Calculated properties

compound	symmetry	case	functional	remark	result
antipolar orthorhombic (Pbca) Hf0.5Zr0.5O2 with Gd on 6.25% of the cation sites and compensating vacancies on 1.56% of the O sites	-	clamped to the polar phase's (111) plane at +3% biaxial strain, in its own lowest orientation, one quasi-random Hf15Zr15Gd2O63 cell	r²SCAN+rVV10	-	effective coordination number of gadolinium 7.0; mean interatomic distance from Gd to its bonded neighbors 2.355 Å; effective coordination number of hafnium 6.6; mean interatomic distance from Hf to its bonded neighbors 2.145 Å; effective coordination number of zirconium 6.5; mean interatomic distance from Zr to its bonded neighbors 2.155 Å
gas-phase reaction Al(NH2)(NMe2)2 → Al(NH2)(NMe2) + NMe2	-	-	CCSD(T)//PBE0-D3(BJ)	not checked against measurements	bond dissociation enthalpy at 298 K 386.5 kJ mol⁻¹
hydroxylated monoclinic HfO2(-111), with 2.3 terminal OH and 2.3 bridging OH per nm²	-	band of the bend of OH bonded to two Hf (the 2nd highest in wavenumber of 4 such; one mode per cell) at the reacting site before the step (O)2HfCl2* + H2O → (O)2HfCl(OH)* + HCl (earlier: HfCl4 binds at O-H and loses Cl as HCl, then the grafted group loses Cl as HCl to another O-H), 1.3 nm² cell	DFT-PBEsol	such values missed their lab check in r2SCAN+rVV10	ω<sub>harm</sub> 1076 cm-1
gas-phase reaction e + SnF<sub>2</sub> → SnF + F⁺ + 2e	-	-	PBE0-D3(BJ)//ωB97X-D3(BJ)	not checked against measurements	E<sub>th</sub> (thermochemical, 0 K) 22.53 eV
a-WO<sub>3</sub> surface (4.1 OH nm⁻²) representing the native oxide of tungsten	-	reaction MoO2(acac)2 → MoO2(acac)* + acac* (MoO2(acac)2 = bis(acetylacetonato)dioxomolybdenum), lateral cell area 1.46 nm², under 10 Pa of gas	transition-state theory on r²SCAN+rVV10	this method missed its lab check on sticking probabilities; from a constrained structure, not a true saddle; one patch of a glass that a learned potential made; with estimated vibrations	common logarithm of the net per-site reaction rate in s⁻¹ at 150 °C, competition from other reactions ignored -9.3; common logarithm of the net per-site reaction rate in s⁻¹ at 250 °C, competition from other reactions ignored -7.2; common logarithm of the net per-site reaction rate in s⁻¹ at 350 °C, competition from other reactions ignored -6.8; common logarithm of the net per-site reaction rate in s⁻¹ at 450 °C, competition from other reactions ignored -6.5
c-indium sesquioxide	-	magnesium replacing indium (MgIn), charge 0, spin 1/2, on the In site with 6 O at a mean 2.19 Å, about C2 symmetry, nucleus: In with 6 O at 2.17 to 2.23 Å, 2.23 Å from the atom with the most spin, mean of 2 alike	PBEsol on HSE06 geometries	a lower, rearranged state exists	e²Qq/h of ¹¹⁵In 144 MHz; N↑ − N↓ in the atom's Voronoi cell -0.003 electrons
metal-insulator-metal stack of monoclinic (010) ZrO<sub>2</sub> with (001) TiN electrodes	-	Zr atom (bonded to 5 O at 1.95 to 2.23 Å and 1 N at 2.20 Å; 2.3 Å into the monoclinic ZrO2(010) from the electrode's outer plane) in a stack	PBEsol ΔSCF on r²SCAN geometries	atoms' shifts narrowly missed their lab check; one small model of the interface; the stack has a lower, rebuilt form; the stack's own moments are left out; a final state screened by an electron from the metal, up to 1 eV under the poorly screened one; the oxide's binding energies are probably too high	Zr 3d core-level shift relative to the free ZrF<sub>4</sub> molecule (solid BE from E<sub>F</sub>, molecular BE from E<sub>vac</sub>) -9.62 eV
α-quartz SiO2(0001) with 9.7 geminal silanols per nm², after adsorbing 4.2 HCl per nm²	-	1.44 nm² cell	r²SCAN+rVV10	-	q_H from Bader charge analysis, averaged over added H with 1 O in the first coordination shell 0.66 e; mean bonded H-O interatomic distance, added H attached to 1 O 1.032 Å
Al (aluminium)	#225	substitutional chromium dopant (CrAl)	RPBE	it's magnetic in only some functionals	μ_Cr of the defect atom (local, > 0 if aligned with the cell moment) 2.50 μB
hydrogen-covered GaN(0001)	-	reaction H* + H* → H2(g) (recombinative desorption) at two neighbouring top atoms (B-H and Ga-H), 0.75 ML H coverage, 1.05 nm² surface cell	RPBE//r²SCAN+rVV10	r2SCAN+rVV10 missed its lab check on barriers	forward reaction barrier, E<sub>a</sub>,fwd 1.87 eV; ΔE‡_rev (adsorbed products) 0.58 eV
second transition state in the aqueous cleavage of the Si-C bond of Si(OSiH3)2(OH)-CH3 (a cluster model of a low-k organosilicate) by water	-	3 further explicit waters, in pure water, associative path; at this point: Si-C breaks and H transfer	ωB97M-V/SMD//B3LYP-D4	-	Wiberg bond order between the central Si and the leaving C 0.44; IAO net charge q(Si) of the central atom 1.81 e; IAO charge q(C) of the leaving atom -0.88 e
reaction MoO2F2(g) + (CH3)2NNH2(g) → Mo(s) + 2 HCN(g) + 2 H2O(g) + 2 HF(g)	-	-	r²SCAN+rVV10//rev-vdW-DF2	this method missed its lab check, putting depositions too far uphill	electronic contribution to the reaction energy 3.65 eV; Gibbs reaction energy at 200 °C, all gases at 1 bar each 0.59 eV; Gibbs reaction energy at 300 °C, all gases at 1 bar each 0.01 eV; Gibbs reaction energy at 400 °C, all gases at 1 bar each -0.57 eV
Sn⁺ + OAc dissociation channel of gaseous Sn(OAc)⁺	-	-	ωB97M-V//ωB97X-D3(BJ)	not checked against measurements	dissociation energy at 0 K 4.59 eV
interstitial H near the a-HfO<sub>2</sub>/a-InGaZn<sub>4</sub>O<sub>7</sub> interface	-	4.7 Å from interface 1 in a-HfO<sub>2</sub>, bonded to 1 O for q = +1 and to 3 Hf for q = -1	TASK	one site in one model; the same calculation in HSE06 missed its lab check	U_eff (q = 0) -6.00 eV
NH2 adsorbed on fluorinated rutile SnO2(110), with 4.7 terminal F and 4.7 bridging F per nm²	-	coverage 0.78 per nm², intact	r²SCAN+rVV10	-	net Bader charge of the adsorbate 0.16 e; change in vacuum level on adsorption -0.81 eV; magnitude of the net Hirshfeld spin moment on the adsorbate 0.92 μB
Ta (tantalum metal)	#229	-	DFT-r2SCAN	not checked against measurements	bulk Sharvin conductance per unit area in the [011] direction at 300 K 1.70 ×10¹⁵ S/m²
slab model of the antipolar orthorhombic Pbca ZrO<sub>2</sub> (201) surface (free-standing, 8 cation layers)	-	3 adsorbed H<sub>2</sub>O per face per 75 Å² surface unit cell, indices based on a 10.1 × 5.3 × 5.1 Å unit cell	r²SCAN on r²SCAN+rVV10 geometries	the same calculation in r2SCAN+rVV10 missed its lab check	surface energy σ (mean of both faces, relative to the crystal and free H2O at 0 K) 0.50 J/m^2; [E(slab + n H<sub>2</sub>O) − E(bare slab) − n E(H<sub>2</sub>O)]/n -1.615 eV
the reaction cyclo[CCH(O)CHCHCH]* → CCHCHCHCHO* on Rh(211)	-	-	r²SCAN+rVV10//rev-vdW-DF2	not checked against measurements; the slab's lower magnetic state isn't used	reaction energy for separately adsorbed reactants and products -1.01 eV
alpha-aluminium oxide	#167	phosphorus replacing oxygen (PO)	r²SCAN with HSE06 band edges	the host's gap may be too narrow; this method missed its lab check	(+/0) donor level above the valence band 3.56 eV; (+/0) donor level below the conduction band 4.55 eV; (0/-) acceptor level above the valence band 4.60 eV; (0/-) acceptor level below the conduction band 3.51 eV
planar-constrained hexagonal h-GaN with 8.33% of the cations replaced by Lu	-	in-plane lattice fixed to that of wurtzite (0001) at -2% biaxial strain, one Ga<sub>44</sub>Lu<sub>4</sub>N<sub>48</sub> special quasirandom structure	DFT (LDA)	not checked against measurements	total energy difference with respect to the wurtzite-phase film 614.1 meV per formula unit
(CH3)2AlCl adsorbed on unterminated TiN(100)	-	undissociated, 0.86 molecules/nm²	r²SCAN+rVV10	-	length of the shortest adsorbate-to-surface C-Ti bond 2.65 Å; length of the shortest adsorbate-to-surface Cl-Ti bond 2.63 Å; length of the shortest adsorbate-to-surface Al-N bond 1.92 Å; largest Al-Cl bond length change upon adsorption 0.117 Å; largest Al-C bond length change upon adsorption 0.057 Å
gaseous CH3	-	name: methyl radical	r²SCAN-D4//ωB97X-D3(BJ)	not checked against measurements	first vertical ionization energy 10.12 eV; vertical detachment energy of the anion 0.21 eV
indium gallium oxide (amorphous, 3 In per 1 Ga)	-	O atom (neighbours Ga at 1.86 Å (which has 4 O), Ga at 1.88 Å (4 O), In at 2.43 Å (6 O)), sample 2, generated by quenching, no defect introduced, smeared by 1 eV, energy axis anchored to the peak position measured for ZnO	LAK with a full core hole on r²SCAN geometries	such values missed their lab check; a learned potential made the glass	oxygen K-edge XAS onset (0.25 Mb cross-section threshold) 531.86 eV; absorption-weighted mean photon energy ⟨E⟩ at the O K edge from 528 to 548 eV 538.27 eV; 1st peak energy in O K-XANES (of 2 peaks) 534.2 eV; E<sub>peak</sub> (O K-edge XAS, 2nd of 2 peaks) 539.1 eV
near-interface V_O, SiO<sub>2</sub> on Si-strained Si<sub>0.75</sub>Ge<sub>0.25</sub>(001)	-	4.5 Å from interface 2 in a-SiO<sub>2</sub>, coordinated by 2 Si	TASK	one site in one model; not converged with the cell's size; the same calculation in HSE06 missed its lab check	U_eff (q = +1) -2.20 eV
Si_1 on clean GaN(10-10)	-	-	transition-state theory on PBEsol with r²SCAN+rVV10's prefactor	the same calculation in r2SCAN+rVV10 missed its lab check on barriers; the adatom is metastable, as it's lower once it enters or rearranges the surface; the prefactor is assumed, and may be tenfold off	surface-diffusion hop rate per path, lowest-barrier direction, 25 °C 3.7e+07 s⁻¹; surface-diffusion hop rate per path, lowest-barrier direction, 100 °C 3.6e+08 s⁻¹; surface-diffusion hop rate per path, lowest-barrier direction, 250 °C 4.9e+09 s⁻¹; surface-diffusion hop rate per path, lowest-barrier direction, 400 °C 2.1e+10 s⁻¹
Ta<sub>2</sub>N (tantalum heminitride)	#162	cobalt interstitial defect (Co<sub>i</sub>)	RPBE on r²SCAN geometries	not checked against measurements	dissolution energy of Co, referenced to bulk Co 3.54 eV
Ru_6 on single-layer MoS<sub>2</sub>	-	lowest-energy structure found, unreacted with the surface	r²SCAN+rVV10	this method missed its lab check; rests on an intact structure that is metastable against reacting with the surface; its magnetic state differs between methods	fragmentation energy into adsorbed clusters of 4 and 2 atoms 2.65 eV
gas-phase dissociative ionization e⁻ + TeCl(NHMe) → TeCl⁺ + NHMe + 2 e⁻	-	-	B2GP-PLYP-D3(BJ)//ωB97X-D3(BJ)	not checked against measurements	E<sub>th</sub> (thermochemical, 0 K) 10.99 eV
Rh<sub>3</sub>P<sub>2</sub> (rhodium phosphide)	#115	-	optB88-vdW//rev-vdW-DF2	not checked against measurements; has imaginary modes	free energy of formation from the elements (solid Rh + black phosphorus) at 200 °C, harmonic approximation -0.633 eV atom⁻¹; free energy of formation from the elements (solid Rh + black phosphorus) at 300 °C, harmonic approximation -0.635 eV atom⁻¹; free energy of formation from the elements (solid Rh + black phosphorus) at 400 °C, harmonic approximation -0.637 eV atom⁻¹
β-gallia	-	phosphorus replacing gallium (PGa), charge +2, at a 4-fold site of Ga, Cs symmetry, local vibrational mode: the 3rd highest of 4	HSE06 at r²SCAN's lattice	its lab check passed, but had no case like this	harmonic vibrational wavenumber 980 cm-1
amorphous indium gallium zinc oxide with an atomic ratio of In:Ga:Zn = 2:1:3	-	Zn atom (bonded to 4 O and 1 H; to 4 O without the defect; 2.12 Å from the defect) at interstitial H (charge -1; as H on metal; nearest metals Zn at 1.6 Å, Zn at 1.9 Å, Zn at 2.1 Å, Zn at 2.3 Å and Zn at 3.0 Å)	DFT-r2SCAN	not checked against measurements; a learned potential made the glass; usually not the lowest form at this charge; without the cell's charged background, about 0.2 eV higher per unit of positive charge; with the core hole its sign may differ	initial-state Zn 1s core-level shift (CLS) from the mean Zn binding energy in the defect-free film -0.11 eV; initial-state contribution to the Zn 1s binding energy shift, referenced to the same atom with no defect present -0.03 eV
free pair of neutral carbon and scandium atoms	-	lowest-lying state found, measured from the free-atom dissociation limit	scalar-relativistic ωB97M-V	not checked against measurements	interatomic potential at 1.4 Å -0.553 eV; interatomic potential at 1.5 Å -1.752 eV